Computed values

We ran r2SCAN+rVV10 on the band of the antisymmetric Si-Cl stretch of Cl bonded to Si (one mode per cell) at the reacting site after the step SiH2Cl2(g) → SiHCl2* + H* (at the two atoms of one dimer (bare Si and bare C)) on clean, 2×1-reconstructed (001) face of silicon (cell area 2.4 nm²) (remark: the product may have lower forms) and found that its average length of the bonds undergoing the stretching vibration is 2.052 Å and its longitudinal Cartesian force constant between the bonded atoms is 13.9 eV/Å².

We ran r2SCAN on hexagonal copper monoselenide (structure optimized with r2SCAN) and found that its Sharvin conductance per unit area through the (0001) plane is 0.137 ×10¹⁵ S/m², its Sharvin conductance per unit area through the (10-10) plane is 0.371 ×10¹⁵ S/m², its Sharvin conductance per unit area through the (11-20) plane is 0.376 ×10¹⁵ S/m² and its Sharvin conductance per unit area through the (10-11) plane is 0.365 ×10¹⁵ S/m².

We ran LAK + defect scattering theory on Al vacancy in CuAl in C2/m (the 4i Al site whose nearest neighbor is Cu at 2.43 Å, cell with β = 125°) (remark: not checked against measurements) and found that its orientationally averaged specific residual resistivity (dilute limit) is 10.1 μΩ cm per at.%.

We ran ωB97X-D3(BJ) on the gas-phase ligand exchange Ir(C2H4)2Cp + Al(CH3)3 → Ir(C2H4)2(CH3) + Al(CH3)2Cp and found that its Ir-C distance (new bond, first product) is 1.99 Å, its Mayer's bond order for the new iridium-carbon bond in the first-listed product is 1.10, its partial atomic charge (Hirshfeld) on Ir in product 1 is 0.24 e, its interatomic distance R(Al-C) of the newly created bond in the second product is 2.26 Å, its second-product Mayer bond order for the newly created Al–C bond is 1.88 and its q_Hirshfeld(Al) in product 2 is 0.50 e.

We ran rev-vdW-DF2//r2SCAN+rVV10 on the removal of one surface atom as H2O(g) on hydroxylated anatase TiO2(001) with 4.7 terminal OH/nm² after adsorption of 1.6 HCl/nm² (1.28 nm² surface cell) (remark: not checked against measurements; an upper bound) and found that its minimum removal energy over the sites sampled, any ligands coming from the surface is 0.78 eV.

We ran r2SCAN-D4//ωB97X-D3(BJ) on Hf(NH2)3⁻ formation through loss of neutral NH2 in DEA to gaseous Hf(NH2)4 (remark: not checked against measurements) and found that its reaction threshold energy from thermochemistry at 0 K is 4.26 eV.

When nitrogen incorporated in place of oxygen in an amorphous Ga-Zn-O network (Ga-to-Zn ratio of 5 to 1) (O site, d(Ga–O) = 1.84, 1.92, 1.96 Å in the defect-free cell) is calculated with HISS (remark: a learned potential made the glass; not checked against measurements, and a related check on crystals missed; one site in one model), the transition level (1-/1+) below Ec is 2.04 eV and the transition level (1-/1+) above Ev is 2.59 eV.

We ran ωB97M-V//PBE0-D3(BJ) on the gas-phase reaction SnMe2(OMe)2 → SnMe2(OMe) + OMe (remark: not checked against measurements) and found that its BDE at 298 K is 332.8 kJ mol⁻¹, its reaction Gibbs free energy at 298 K and 1 bar is 281 kJ mol⁻¹, its reaction Gibbs free energy at 500 K and 1 bar is 244 kJ mol⁻¹ and its reaction Gibbs free energy at 700 K and 1 bar is 207 kJ mol⁻¹.